AlN(0001) surface terminated by NH2 on three quarters of the top Al and by NH3 on the remaining quarter, reaction Ru(dmbd)(CO)3 → Ru(dmbd)(CO)2* + CO (Ru(dmbd)(CO)3 = tricarbonyl(2,3-dimethylbutadiene)ruthenium), 1.00 nm² supercell, gas pressure 10 Pa | transition-state theory on rev-vdW-DF2//r2SCAN+rVV10 (remark: not checked against measurements; the polar slab has an unscreened field) | Arrhenius activation energy of desorption of the gaseous product (250 °C) 0.11 eV | log10 of the rate constant of desorption of the gaseous product in s⁻¹ (250 °C) 12.7
gas-phase reaction [CaF2]2 → 2 CaF2 | ωB97M(2)//PBE0-D3(BJ) (remark: not checked against measurements) | dissociation enthalpy at 298 K 273.9 kJ/mol